Calculations on a Mn-on-Co substitution in U2Co2Al (space group P4/mbm) (1 of 12 replaced) with GAM yield an electronic DOS in a window of about ±0.4 eV centered on the Fermi energy of 2.396 states/eV per atom. With HSE06, we obtain for a neutral Ni vacancy in CoNiGe4 (space group Fmmm) (24-atom cell) an electronic DOS in a window of about ±0.4 eV centered on the Fermi energy of 0.284 states/eV per atom. Calculations on a Pd-on-Cu substitution (site 2 of 2) in La2Cu3Ga (space group Fmmm) (5.56% Pd doping) with r2SCAN+D3(BJ)-ATM yield an electronic DOS in a window of about ±0.4 eV centered on the Fermi energy of 0.755 states/eV per atom. Calculations on a neutral Sc-on-La antisite in LaSc2O4 (space group Fd-3m) (56-atom cell) with r2SCAN yield an electronic DOS in a window of about ±0.4 eV centered on the Fermi energy of 0.418 states/eV per atom. With PBEsol, we obtain for EuNiSi2 (space group Cmcm) (remark: not the ground state) an electronic DOS in a window of about ±0.4 eV centered on the Fermi energy of 1.851 states/eV per atom, a spin polarisation near the Fermi level of 77.01 % and a largest local spin magnetic moment μ_spin of 6.579 μ_B. Calculations on a neutral Sn-on-In antisite (site 2 of 4) in In9GaSn2 (space group P4/mmm) (24-atom cell) with r2SCAN yield an electronic DOS in a window of about ±0.4 eV centered on the Fermi energy of 0.472 states/eV per atom. With r2SCAN, we obtain for Hf3Ni2Si4 (space group C2/m) an electronic DOS in a window of about ±0.4 eV centered on the Fermi energy of 0.343 states/eV per atom. With r2SCAN, we obtain for In2GaPBi2 (space group F222) an electronic DOS in a window of about ±0.4 eV centered on the Fermi energy of 0.082 states/eV per atom. With BLYP, we obtain for Ca2MgZnBi4 (space group C2) (remark: doubtful) an electronic DOS in a window of about ±0.4 eV centered on the Fermi energy of 0.163 states/eV per atom. Calculations on neutral C at an interstitial site in face-centered cubic aluminum (supercell size: 27 atoms) with r2SCAN (remark: doubtful: the k-mesh, or the interpolation on it, may be too coarse) yield an electronic DOS in a window of about ±0.4 eV centered on the Fermi energy of 0.344 states/eV per atom. Calculations on Ge substituting for In in Ca2Au3InAl4 (space group P-4m2) (1 in 4) with OFR2 yield an electronic DOS in a window of about ±0.4 eV centered on the Fermi energy of 0.394 states/eV per atom. With HSE06, we obtain for a Br-on-S substitution (site 2 of 2) in Y4AgSeS2 (space group P2/m) (1 of 8 replaced) an electronic DOS in a window of about ±0.4 eV centered on the Fermi energy of 0.450 states/eV per atom. With PBEsol, we obtain for Ti2V13W12 (space group I4/mmm) (dopants on nearby sites) an electronic DOS in a window of about ±0.4 eV centered on the Fermi energy of 1.064 states/eV per atom and an E_int of the pair (< 0 for attraction) of -0.036 eV. Calculations on Zr3NbAl12 (space group P4mm) with PBEsol yield an electronic DOS in a window of about ±0.4 eV centered on the Fermi energy of 0.311 states/eV per atom. Calculations on a neutral Ta vacancy (site 1 of 2) in Ta2WMoSe8 (space group P1) (24-atom cell) with rVV10 yield an electronic DOS in a window of about ±0.4 eV centered on the Fermi energy of 0.467 states/eV per atom. Calculations on a neutral In vacancy defect (10-fold site) in Sr2Ag3In6 (space group P31m) (supercell size: 33 atoms) with PBEsol yield an electronic DOS in a window of about ±0.4 eV centered on the Fermi energy of 0.463 states/eV per atom.